Calculated properties

gallium zinc oxide (amorphous, 5 Ga per 1 Zn), Ga atom (bonded to 4 O; 2.47 Å from the defect) at interstitial H (charge -1; as a hydroxyl; nearest metals Ga at 2.5 Å, Zn at 2.5 Å, Ga at 2.6 Å, Ga at 2.7 Å and Ga at 2.9 Å) / DFT (r2SCAN) (remark: such values missed their lab check; a learned potential made the glass; metals trap two of the electrons) / quadrupole interaction constant C_Q of the ⁷¹Ga nucleus -24.9 MHz / quadrupolar asymmetry parameter ηQ 0.38
α-cristobalite SiO2(101) surface with 4.9 single silanol groups per nm², band of the Si-O stretch of OH bonded to Si (mixed with the motion of the slab's own bonds; bend of OH bonded to Si; the higher in wavenumber of 2 such; 7 modes per cell) at the reacting site before the step Zr-O-H* + HfCl4 → Zr-O-HfCl3* + HCl (earlier: ZrCl4 binds at O-H and loses Cl as HCl, then H2O replaces the grafted group's Cl with OH, releasing HCl (three times)), 1.6 nm² per periodic cell / r2SCAN+rVV10 / avg. bond length (stretching bonds) 1.619 Å / k∥ (Cartesian, interatomic, along the bond) 27.9 eV/Å² / fraction of the band's vibrational character from the assigned motion 58 %
NH3(ads) → NH2(ads) + H(ads) over N-precovered (6.2 per nm²) Ru/Si-terminated RuSi(110) of the CsCl type, slab cell with a surface area of 0.97 nm² / harmonic transition-state theory on rev-vdW-DF2 (remark: this method missed its lab check on clean surfaces' barriers; the surface itself rearranges; any barrier to entering the layer is left out) / log₁₀ of the reaction probability per gas-surface collision at 300 °C, without blocking by the layer -2.9
RuO4* dissociation to RuO3* + O* on CH3/Ru(0001) with 5.9 CH3 species/nm², slab cell with a surface area of 1.02 nm² / r2SCAN+rVV10//rev-vdW-DF2 (remark: the same calculation in rev-vdW-DF2 missed its lab check on clean surfaces' barriers; an adsorbed state may be short-lived; it may split as it lands) / activation energy from the adsorbed reactant 0.11 eV
HZO (space group Pc, #7), W-on-Hf substitution, polar orthorhombic phase, Hf and Zr in alternate (001) planes, charge -2, spin 1, about C1 symmetry, nucleus: Hf with 7 O at 2.06 to 2.24 Å, 3.29 Å from the atom with the most spin / PBEsol on HSE06 geometries (remark: this charge is never the stable one) / Voronoi spin population of the atom 0.036 electrons
the gas-phase abstraction WF6 + GeH3 → WF5 + GeH3F / transition-state theory with Eckart tunneling on ωB97M-V//ωB97X-D3(BJ) (remark: not checked against measurements; strong spin-orbit coupling is left out) / log10 of the per-collision reaction probability at 100 °C in the high-pressure limit -4.5 / log10 of the per-collision reaction probability at 200 °C in the high-pressure limit -4.0 / log10 of the per-collision reaction probability at 300 °C in the high-pressure limit -3.8 / log10 of the per-collision reaction probability at 400 °C in the high-pressure limit -3.5
hydroxylated α-Al2O3(0001), with 15.3 bridging OH per nm², Ta atom (in Cl3Ta; bonded to 3 Cl, and to 3 O of the surface) of the adsorbed product of the step O-H* + O-TaCl4* → (O)2TaCl3* + HCl (earlier: TaCl5 binds at O-H and loses Cl as HCl), coverage 0.73 per nm² / HSE06 ΔSCF on r2SCAN+rVV10 geometries (remark: its lab check passed, but had no case like this; its calibration, in a metal, may not carry over; the product may have lower forms; less sure for a transition metal in a compound) / Ta 4f7/2 binding energy (referenced to the vacuum level of the adsorbate-free surface, calibrated to one measured line) 30.67 eV
a-In2O3, O atom (bonded to 4 In at 2.11 to 2.41 Å), undefected host, quenched structure no. 6 / r2SCAN with semicore states (remark: such values missed their lab check; a learned potential made the glass) / ¹⁷O quadrupolar coupling constant C_Q 3.78 MHz
baddeleyite (zirconia), Ga-on-Zr substitution next to a Ta-on-Zr substitution, charge +1, spin 1/2, about C1 symmetry, nucleus: O with 3 Zr at 2.04 to 2.18 Å, 2.93 Å from the atom with the most spin / PBEsol on HSE06 geometries (remark: a lower, rearranged state exists) / ¹⁷O isotropic hyperfine coupling constant -2.36 MHz / anisotropic ¹⁷O hyperfine coupling constant b (A∥ = a + 2b) -6.81 MHz / ¹⁷O quadrupole coupling constant -0.99 MHz / Voronoi spin population of the atom 0.043 electrons
La2O3 (amorphous), reaction La-O + NH3 → La-NH2 + H-O of one molecule with one La-O bond, at one representative 2.34 Å La–O bond, attacked La coordinated by 7 O, leaving O by 4 La at 96°, 102° and 102° to that bond / r2SCAN+rVV10 (remark: this method missed its lab check on reaction energies; a learned potential made the glass; other bonds change too; the search is unsure in glasses with a metal; the attacked bond doesn't fully break) / ΔEr with respect to the isolated gas molecule and the empty glass host (exothermic if < 0) 0.04 eV
hexafluoroacetylacetone (enol) adsorbed on hydroxylated monoclinic HfO2(-111), with 2.3 terminal OH, 2.3 bridging OH and 2.3 H2O per nm², coverage 0.76 per nm², reacted: split into C5HO2F6 (on Hf) and H (on O), 1 O-H bond opened / r2SCAN+rVV10 (remark: not checked against measurements; other products may be lower) / E_ads for reactive adsorption from the gas phase (negative if exothermic) -1.66 eV
indium gallium oxide (amorphous, 3 In per 1 Ga), In atom (bonded to 6 O; to 5 O without the defect; 3.68 Å from the defect) at interstitial H (charge -1; as H on metal; nearest metals In at 1.9 Å, In at 1.9 Å, In at 2.4 Å, In at 3.1 Å and In at 3.2 Å) / HSE06 on r2SCAN geometries (remark: such values missed their lab check, which had only other elements; a learned potential made the glass; usually not the lowest form at this charge) / ¹¹⁵In quadrupole coupling C_Q (eQV_zz/h) 137 MHz